Computed values

| crystal | space group | functional | CIE L* | CIE a* | CIELAB b* | CIELAB chroma |
|---|---|---|---|---|---|---|
| SrPt12B6 | R-3m, No. 166 | DFT (r2SCAN) | 77 | 1 | 3 | 3 |